bare Ge(100) p(2×2) surface with tilted dimers, Sn atom (bonded to 4 N) of intact adsorbed Sn(NMe2)4, coverage 0.78 per nm² by PBEsol ΔSCF on r2SCAN+rVV10 geometries (remark: its lab check passed, but had no case like this; its calibration, in a metal, may not carry over; at best metastable, as a reacted form is lower; less sure, as electrons probably drifted into a level that the hole pulls down) => core-level Sn 3d5/2 binding energy (from the vacuum level of the adsorbate-free surface, calibrated to one measured line) 490.72 eV
bare monoclinic HfO2(-111), Sn atom (in C6H18N3Sn; bonded to 3 N, and to 2 O of the surface) of the adsorbed product of the step Sn(NMe2)4 → Sn(NMe2)3* + NMe2*, coverage 0.76 per nm² by r2SCAN ΔSCF on r2SCAN+rVV10 geometries (remark: its lab check passed, but had no case like this; its calibration, in a metal, may not carry over; the product may have lower forms) => core-level Sn 3d5/2 binding energy (from the vacuum level of the adsorbate-free surface, calibrated to one measured line) 492.10 eV